Computed values

Y2Ni3IrGe4 [P4mm] by r2SCAN => volume 16.4 Å³/atom
Y7Cu3Te12 [P1] by r2SCAN => volume 31.3 Å³/atom
Ag2HgGeTe2S2 [C2] by r2SCAN => volume 27.1 Å³/atom
Zr26PtP27 [Fm-3m] by PBEsol => volume 17.9 Å³/atom
Cu24NiSn4W3S32 [I-42m] by r2SCAN => volume 18.6 Å³/atom
Sn2SeBr2 [R-3m] by optB86b-vdW => volume 31.1 Å³/atom
Au32C [Pm-3m], no spin by r2SCAN => volume 17.3 Å³/atom
HgBe15Te8S8 [C2] by r2SCANh => volume 18.8 Å³/atom